First-principles data

crystal  space group  case  theory  remark  result
thallium hexafluorogermanate  Fm-3m, cubic  (110) face, 6.0 Å film  HSEsol  -  ionization potential 8.7 eV
As1 Cr1 Se1  Pca2_1, orthorhombic  neutral Se vacancy defect, 24-atom cell  LDA  doubtful  total spin magnetic moment of the cell 24 Bohr magnetons; largest local spin magnetic moment μ_spin 3.494 Bohr magnetons
Hf2Co4Ga3  C2/m  (001) surface, 7.8 Å film  r2SCAN  doubtful: the cells may be in different spin or electronic states, so their differences needn't come from the stated change  specific surface energy 1.6 J m-2
Cr2 W1  P6_3/mmc, hexagonal  -  r2SCAN  -  a-axis lattice constant 4.784 Å; cell length c 7.822 Å; mass per unit volume 12.33 g/cm³; mean nearest-neighbour (NN) spacing 2.489 Å; shortest interatomic distance d_min 2.342 Å
Co1 Fe1 Pd4  P4/mmm, tetragonal  -  PET-OMat-S (machine-learned potential)  -  B0 139 GPa
L12 TiPt3  Pm-3m, cubic  substitutional Ir impurity at the Ti site, 1 in 8  HSE06  doubtful  electronic density of states near the Fermi level (within about 0.4 eV) 0.406 states/eV per atom
Br6 Fr2 W1  -  (111)-cut slab, about 12 Å thick (on the ordered crystal's own axes)  r2SCAN  -  WF 4.0 eV
Cd3 Se2 Te2 Zn1  Pmm2, orthorhombic  neutral antisite Cd on the Te sublattice (next to 4 Cd), 32-atom cell  r2SCAN  -  computed maximum gap around the Fermi energy 0.507 eV; computed energy gap between occupied and unoccupied states 0.507 eV
plutonium monosilicide  Pnma, orthorhombic  (001) face, 8.4 Å film  GAM  -  magnetic moment 3.1 μB per atom
Al3 Mg3 Rh1 Si2  P-62m, hexagonal  (10-10) face, 11.6 Å film  HSE06  -  WF 4.0 eV
Ir1 Pt1 Zn1 Zr1  I-4m2, tetragonal  (100) face, 4.1 Å film  PBEsol  -  specific surface energy 2.2 J m-2
Pd8 Ti1  I4/mmm, tetragonal  neutral Pd vacancy defect (next to 10 Pd and 2 Ti), 27-atom cell  SG4  -  electronic density of states near the Fermi level (within about 0.4 eV) 0.885 states/eV per atom